Simulation summary

When the reaction 3 Rh(acac)(CO)2(g) + 4 SiH4(g) → Rh3Si4(s) + 3 CH3CCH(g) + 3 CH2CO(g) + 6 CO(g) + 13/2 H2(g) + 3 H2O(g) (acac: acetylacetonate) is calculated with r2SCAN+rVV10//rev-vdW-DF2 (remark: this method missed its lab check, putting depositions too far uphill), the electronic reaction energy is 8.40 eV, the reaction free energy with each gas at 1 bar (200 °C) is -2.45 eV, the reaction free energy with each gas at 1 bar (300 °C) is -4.50 eV and the reaction free energy with each gas at 1 bar (400 °C) is -6.55 eV.
When the gas-phase dissociation AlCl(OtBu) → Al(OtBu) + Cl is calculated with B2GP-PLYP-D3(BJ)//ωB97X-D3(BJ) (remark: not checked against measurements), the bond dissociation energy at 0 K is 2.99 eV.
We ran r2SCAN on substitutional Ag on the Al site in RuAl (ruthenium aluminide) in Pm-3m (remark: not checked against measurements) and found that its formation energy relative to that of Ag's most stable site (extreme Ru-rich limit, where a native defect costs no energy) is 1.08 eV, its formation energy relative to that of Ag's most stable site (extreme Al-rich limit, where a native defect costs no energy) is 2.98 eV and its formation energy relative to that of Ag's most stable site (chemical potentials midway between their two extremes) is 2.03 eV.
When the aqueous complexation of [Sn(H2O)5]²⁺ by C2H3N3 yielding [Sn(C2H3N3)(H2O)3]²⁺ + 2 H2O (ligand, in any protonation state: 1,2,4-triazole) is calculated with ωB97M-V/SMD//B3LYP-D4 with 12 explicit outer waters plus a DLPNO-CCSD(T) correction found without them (remark: the same calculation in ωB97M-V/SMD missed its lab check; the method's mean absolute error on like measurements is 2.3 log units), the log10 of the binding constant at 25 °C is 2.5.